{"formula": "CH₃I(ads) on Ni(111)", "xc": "RPBE//rev-vdW-DF2", "remark": "the same calculation in rev-vdW-DF2 missed its lab check", "adsorption energy, with more negative values meaning stronger binding [eV]": -0.16, "energy of formation from CH₄(g), HI(g) and H₂(g) [eV]": 0.57}
{"formula": "diamond cubic Si", "sg": "Fd-3m", "case": "interstitial Ge, charge +1, spin 1/2, about C3v symmetry, nucleus: Si with 4 Si at 2.36 Å, 6.75 Å from the atom with the most spin", "xc": "PBEsol on HSE06 geometries", "remark": "this charge is never the stable one; probably depends on the cell's size", "Voronoi spin population of the atom [electrons]": 0.005}
{"formula": "α-cristobalite SiO₂ cut along the (101) plane and hydroxylated to 4.9 Q³ Si–OH groups per nm²", "case": "etch step (*O)2GeF2 + HCl(g) → (*O)GeClF2 + *OH (HCl breaking the Ge-O back bond; once the site has reacted with 1 HF; Ge in place of the reacting Si atom), simulation cell of 1.63 nm²", "xc": "HSE06-D3(BJ)//r²SCAN+rVV10 with a CCSD(T) cluster correction", "remark": "r2SCAN+rVV10 missed its lab check on barriers", "activation energy from the adsorbed state [eV]": 1.28, "saddle-point energy relative to the separated-reactant asymptote [eV]": 0.92, "ΔE‡_rev [eV]": 1.26}
{"formula": "aqueous cleavage of the Si-H bond of Si(OSiH3)3-H (a cluster model of silicon's native oxide) by water (helped by H3PO4)", "case": "3 additional explicit water molecules, 1 M etchant, associative mechanism", "xc": "r²SCAN-D4/SMD//B3LYP-D4", "remark": "this method missed its lab check", "Gibbs free energy of the reactant complex relative to the separated reactants at 25 °C [kJ mol⁻¹]": 31.8, "G_rel of the intermediate (adduct, 25 °C, separated reactants as reference) [kJ mol⁻¹]": 78.2, "G_TS2 − ΣG(isolated reactants) at 25 °C (cleavage of the Si–H bond accompanied by 2 H transfers) [kJ mol⁻¹]": 90.3, "ΔGPC relative to isolated reactants (T = 25 °C) [kJ mol⁻¹]": -63.8}